Calculations on BaSrBiZnO6 (space group F-43m, #216) with r²SCAN yield a ΔEf of -1.87 eV atom⁻¹.
Calculations on V2PdAu2N (space group P-3m1, #164) with r²SCAN yield a net magnetic moment μ of 0.00 μ_B/atom.
Calculations on Zn2BeO3 (space group Cmc21, #36) with G0W0@r²SCAN (with r²SCAN's spin-orbit coupling added) yield a computed G0W0+SOC direct band gap of 4.66 eV and a computed energy of the minimum direct gap above Eg in G₀W₀ with SO coupling of 0.00 eV.
With Boltzmann equation in r²SCAN, we obtain for AgMg2AlS4 (space group I-42m) a Wigner coherence term as a fraction of the total lattice thermal conductivity at 300 K (r2SCAN, Boltzmann transport) of 4.62 %, a κL anisotropy (max/min) at 300 K from the r²SCAN phonon BTE of 1.06, a r2SCAN BTE phonon thermal conductivity κph in the direction of poorest heat conduction at 300 K of 3.61 W m-1 K-1, a mean fractional phonon linewidth at T = 300 K from r²SCAN Boltzmann transport calculations of 2.15 % and an average lattice thermal conductivity at 300 K (r2SCAN) of 3.7 W m-1 K-1.
Calculations on RhBO3 (space group P6322) with r²SCAN yield a modulus of rigidity of 129 GPa and a Young's modulus E of 324 GPa.
With HSE06, we obtain for Pd3Pt5Se8 (space group P-4, #81) a ΔEf of -0.49 eV atom⁻¹.
With Boltzmann equation in r²SCAN, we obtain for DyCu2BS4 (space group P3121, #152) (temperature: 300) an average lattice thermal conductivity at 300 K (r2SCAN) of 0.72 W m-1 K-1, a r2SCAN BTE phonon thermal conductivity κph in the direction of poorest heat conduction at 300 K of 0.71 W m-1 K-1, a κL anisotropy (max/min) at 300 K from the r²SCAN phonon BTE of 1.04, a mean relative phonon linewidth at 300 K (r2SCAN) of 5.9 % and a Wigner coherence term as a fraction of the total lattice thermal conductivity at 300 K (r2SCAN, Boltzmann transport) of 40.43 %.
Calculations on MoSiSe2S2 (space group P3m1, #156) with HSE06 yield a computed band gap of 0.76 eV.